| compound | system | method | vertical ionisation energy (VIE) [eV] | adiabatic IP [eV] |
|---|---|---|---|---|
| gaseous AsMe2(tBu) | name: (tert-butyl)dimethylarsine | PBE0-D3(BJ)//ωB97X-D3(BJ) | 8.12 | 7.51 |